Calculated properties

With r²SCAN, we obtain for TaRu$_2$B$_2$ (tantalum ruthenium boride) [#144] a density of 11.98 g/cm³, an energy above competing phases of 38 meV/atom, a cohesive energy of 7.10 eV/atom and a states at Fermi level of 0.72 per eV per atom. With r2SCAN+rVV10, we obtain for MgZn2As2 [P-3m1] a density of 5.39 g/cm³, an energy above competing phases of -29 meV/atom and a cohesive energy of 2.69 eV/atom. With r²SCAN, we obtain for Rh$_2$BiSb (rhodium bismuth antimonide) [#187] a density of 11.09 g/cm³, an energy above competing phases of 14 meV/atom, a cohesive energy of 4.27 eV/atom and a states at Fermi level of 0.52 per eV per atom. Calculations on intermetallic PdPb$_2$ [#205] with GGA-PBE yield a density of 10.77 g/cm³, an energy above competing phases of 87 meV/atom, a cohesive energy of 3.31 eV/atom and a states at Fermi level of 0.55 per eV per atom. Calculations on BaUO2F4 [P-1] with r²SCAN yield a density of 6.49 g/cm³, an energy above competing phases of -29 meV/atom and a cohesive energy of 5.86 eV/atom. With r²SCAN, we obtain for Li$_5$ReO$_6$ (lithium rhenium oxide) [#12] a density of 5.14 g/cm³, an energy above competing phases of -115 meV/atom and a cohesive energy of 4.85 eV/atom. With r²SCAN, we obtain for Ca$_5$Sb$_2$O$_2$ [#55] a density of 3.77 g/cm³, an energy above competing phases of 44 meV/atom and a cohesive energy of 4.47 eV/atom. Calculations on BaPd3Tl2 [P6mm] with r²SCAN yield a density of 10.49 g/cm³, an energy above competing phases of -27 meV/atom, a cohesive energy of 3.57 eV/atom and a states at Fermi level of 0.29 per eV per atom. With r²SCAN, we obtain for Y2AgAu2 [I4/mmm] a density of 10.14 g/cm³, an energy above competing phases of 58 meV/atom, a cohesive energy of 4.30 eV/atom and a states at Fermi level of 0.49 per eV per atom. With vdW-DF-cx, we obtain for ZnIn$_2$Se$_2$S$_2$ [#5] a density of 4.90 g/cm³. With r²SCAN, we obtain for ScMoRu2 [Fm-3m] a density of 9.30 g/cm³, a cohesive energy of 5.81 eV/atom and a states at Fermi level of 0.699 per eV per atom. With rev-vdW-DF2, we obtain for GeF$_2$ [#164] a density of 3.97 g/cm³. Measurements on GeF2 (orthorhombic, P212121) find a density of 3.64 g/cm³ (298 K). With r²SCAN, we obtain for ScGa3O6 [Pna21] a density of 5.41 g/cm³ and a cohesive energy of 5.47 eV/atom. Calculations on Rb$_2$PbGeBr$_6$ [#4] with r²SCAN yield a density of 4.39 g/cm³, an energy above competing phases of 2 meV/atom and a cohesive energy of 2.95 eV/atom. With r²SCAN, we obtain for GeSi$_2$C$_3$ [#36] a density of 4.21 g/cm³, an energy above competing phases of 126 meV/atom and a cohesive energy of 6.08 eV/atom. With r²SCAN, we obtain for CaHf(H$_2$PO$_2$)$_6$ [#148] a density of 2.53 g/cm³ and a cohesive energy of 4.37 eV/atom.